Simulation summary

In3AlP4 in R-3m, +1.5% uniaxial strain along [0001]
functional: PBEsol
energy relative to the unstrained structure: 1.063 meV atom⁻¹
uniaxial stress (tension positive): 1.223 GPa

LaAg3Sb2 in P-3m1, +2.25% shear strain between [1-100] and [11-20]
functional: r2SCAN
energy relative to the unstrained structure: 1.548 meV atom⁻¹
stress in shear: 0.922 GPa

VGe2 (vanadium digermanide) in P6222, +2% biaxial strain in the (0001) plane
functional: MS2
energy relative to the unstrained structure: 10.21 meV atom⁻¹
⟨σ∥⟩ (tension positive): 5.703 GPa

PbGeTe6 in P4/mmm, +1.6% biaxial strain in the (110) plane
functional: PBEsol
remark: doubtful
energy relative to the unstrained structure: 2.589 meV atom⁻¹

CuFeBi in P4/nmm, -0.8% uniaxial strain along [001]
functional: PET-OMat-S (machine-learned potential)
energy relative to the unstrained structure: 0.143 meV atom⁻¹
uniaxial stress (tension positive): -0.326 GPa

Zr8OsRu in P-1, -1.6% uniaxial strain along [001]
functional: PET-OMat-S (machine-learned potential)
energy relative to the unstrained structure: 2.511 meV atom⁻¹
uniaxial stress (tension positive): -2.484 GPa

tetragonal InTe in I4/mcm, -2.4% biaxial strain in the (100) plane
functional: LDA
energy relative to the unstrained structure: 7.435 meV atom⁻¹
⟨σ∥⟩ (tension positive): -1.749 GPa

V7Rh in I4/mmm, -1% biaxial strain in the (001) plane
functional: MACE-MPA-0 (machine-learned potential)
energy relative to the unstrained structure: 2.657 meV atom⁻¹
⟨σ∥⟩ (tension positive): -3.185 GPa

Ca2MnBiO6 in C2/m, -1.6% uniaxial strain along [010]
functional: MACE-MPA-0 (machine-learned potential)
energy relative to the unstrained structure: 1.854 meV atom⁻¹
uniaxial stress (tension positive): -2.836 GPa

RbYS2 in R-3m, +1.2% shear strain between [11-20] and [0001]
functional: PBEsol
energy relative to the unstrained structure: 0.337 meV atom⁻¹
stress in shear: 0.341 GPa

Pb2CdSnSe2S2 in Pm, +1.6% biaxial strain in the (100) plane, other dimensions held
functional: SOGGA11
energy relative to the unstrained structure: 4.325 meV atom⁻¹
⟨σ∥⟩ (tension positive): 2.038 GPa

CuVO3 in Im-3, -3% biaxial strain in the (001) plane
functional: r2SCAN
remark: doubtful
energy relative to the unstrained structure: 28.17 meV atom⁻¹

Ba3NiRu2Ir3As6 in F222, -1.2% biaxial strain in the (100) plane
functional: MACE-MPA-0 (machine-learned potential)
energy relative to the unstrained structure: 2.696 meV atom⁻¹
⟨σ∥⟩ (tension positive): -1.656 GPa

cubic LAO, +2% biaxial strain in the (001) plane, other dimensions held
functional: SevenNet-0 (machine-learned potential)
energy relative to the unstrained structure: 11.44 meV atom⁻¹
⟨σ∥⟩ (tension positive): 7.917 GPa

ordered Hf0.5Zr1.5NiGeSi in Cm, -3% biaxial strain in the (010) plane
functional: MACE-MPA-0 (machine-learned potential)
energy relative to the unstrained structure: 25.27 meV atom⁻¹
⟨σ∥⟩ (tension positive): -8.444 GPa

CoNiSi2 in P21, +1.2% biaxial strain in the (010) plane
functional: PBEsol
energy relative to the unstrained structure: 3.289 meV atom⁻¹
⟨σ∥⟩ (tension positive): 4.213 GPa